We ran HSE06+D3(BJ) on C18H8N4O2 (C2/m, no. 12) and found that its calculated VBM–CBM gap is 2.9 eV.
When SnPbGe4Si10 (Amm2) is calculated with GGA-PBEsol, the calculated VBM–CBM gap is 0.3 eV.
When Ti3Ni2Ga3 (P-62m) (on the lattice of Ti3Ru2Ga3) is calculated with MS1, the calculated VBM–CBM gap is 0.0 eV.
We ran HSE on UH2O4 (Cmce, no. 64) ((100) biaxial strain, ε∥ = +3%, ε⊥ = 0) and found that its calculated VBM–CBM gap is 4.0 eV.
When Ga2Al3NP4 (R3m, no. 160) is calculated with LDA, the calculated VBM–CBM gap is 0.3 eV.
We ran HSE06+D3(BJ) on ordered Hf0.5Zr0.5Se1.75Te0.25 (Cm, no. 8) (-1% strain applied along the [001] axis) and found that its calculated VBM–CBM gap is 0.3 eV.
When NaAlSe2 (I-42d, no. 122) is calculated with DD-PBE0, the calculated VBM–CBM gap is 4.2 eV.
We ran GGA-PBEsol on RuCoAg2Al6 (P3m1, no. 156) (using the RuCoCu2Al6 cell parameters) and found that its calculated VBM–CBM gap is 0.0 eV.